Simulation summary

| formula | symmetry | system | experiment | functional | calculated energy gap [eV] |
|---|---|---|---|---|---|
| Ta6CrRu | I4/mmm, tetragonal | (100) surface plane, 8.9-Å-thick slab | - | HSE06 | 0.00 |
| Fe5Ge3 | Im-3m | - | - | TM | 0.00 |
| CrPt3 | P63/mmc, hexagonal | - | - | LDA (VWN) | 0.00 |
| LiTaIrAl | F-43m | (110) surface, 10.8 Å film | - | HSE06 | 0.00 |
| TiCoGe | - | thin film exposing the (10-10) face, film thickness ~10 Å, plane indexed on the ordered lattice, Pd replacing the outermost Co atoms | - | HSE06 | 0.00 |
| ferberite (ferrous tungstate) | P2/c, monoclinic | (001) surface plane, 7.4-Å-thick slab | - | r2SCAN | 0.34 |
| ordered Mg0.25Cd0.25Hg0.5Te0.375Se0.625 | I4mm, tetragonal | - | - | LAK | 0.00 |
| BiSb3SeTe5 | Cm, monoclinic | - | - | HSE06@PBE | 0.43 |
| ordered K0.25Na0.75NbO3 | Im-3m, cubic | - | - | AM05 | 1.49 |
| YNi2In | P63/mmc, hexagonal | (10-10) surface plane, 7.5-Å-thick slab | - | PBEsol | 0.00 |
| SrCo2Ga5 | Immm, orthorhombic | (100) surface plane, 5.9-Å-thick slab | - | r²SCAN+rVV10 | 0.00 |
| BaAuSbSe3 | P21/m, monoclinic | (010) surface plane, 8.1-Å-thick slab | - | r2SCAN | 1.34 |
| Sc2PBi | R-3m, rhombohedral | (11-20) surface plane, 7.6-Å-thick slab | - | HSE06 | 0.00 |
| ScRe2 | P63/mmc, hexagonal | - | band gap = 0 eV (MgZn2 type, a metal, no gap) | HSE06 | 0.00 |
| YMn2GeSi | - | (100) film, about 8 Å thick, with Re for the outermost Mn | - | HSE06 | 0.00 |
| Y3ScAl4 | P4/mmm | (110) surface, 4.9 Å film | - | HSEsol | 0.00 |
| L12 TaRh3 | - | - | - | vdW-DF-cx | 0.00 |
| Nb3Pd2Al3 | P-62m, hexagonal | - | - | HSE12s | 0.00 |
| Ta2Cr | I4/mmm, tetragonal | (001) surface plane, 4.8-Å-thick slab | - | HSE06 | 0.00 |
| Y2SSeH2 | P-3m1, trigonal | - | - | HISS | 3.25 |
| TiAgAl2 | I-4m2, tetragonal | (100) surface plane, 9.7-Å-thick slab | - | HSE06 | 0.00 |
| NaCdAs | Pnma | (001) surface, 16.0 Å film | - | SG4 | 0.00 |
| ordered CsPbI0.5Br2.5 | Cm, monoclinic | - | - | HSE06 | 3.45 |
| Rb2SiH5F | I4mm | - | - | HSE06 | 3.86 |
| AuAgSn2 | P21/m | (010) surface, 4.3 Å film | - | HSE06 | 0.00 |
| Sr2YO3 | C2/m | - | - | HISS | 0.00 |
| ordered MnPt5As0.5P0.5 | I4/mmm, tetragonal | - | - | PBEsol | 0.00 |
| CoAu2Zn5 | I4/mmm, tetragonal | (100) surface plane, 7.9-Å-thick slab | - | HSE06 | 0.00 |
| trimagnesium dibismuthide | R-3c, rhombohedral | (0001) surface plane, 17.2-Å-thick slab | Mg3Bi2 (amorphous): optical gap = 0.26 eV (film, 85 K, as deposited, unannealed, optical absorption) | LAK | 0.48 |
| Zr2AuC | Cmcm, orthorhombic | - | - | HSE06 | 0.00 |
| IrAlO4 | Cmmm | (100) surface, 6.2 Å film | - | r2SCAN | 0.00 |
| MoCu5 | P2/m | - | - | PBEsol | 0.00 |